First-principles data

- amorphous SiO2 with 4.1 OH per 100 Å² of surface, (1-ethyl-1,4-cyclohexadiene)(ethylbenzene)ruthenium adsorbed on a full inhibitor layer of bis(dimethylamino)dimethylsilane (bound by SiMe2(NMe2)2 + H* → SiC4H12N* + C2H7N; 2.1 per nm²), less one molecule per cell,, 1.45 nm² periodic slab, gas held at 10 Pa: transition-state theory on r²SCAN+rVV10 (remark: not checked against measurements; one patch of a glass that a learned potential made; the reference layer relaxed to a lower form; the slab has a lower form; with estimated vibrations) log10 of the equilibrium fractional coverage of the molecular (non-dissociated) precursor state at 250 °C, ignoring its reactions -6.0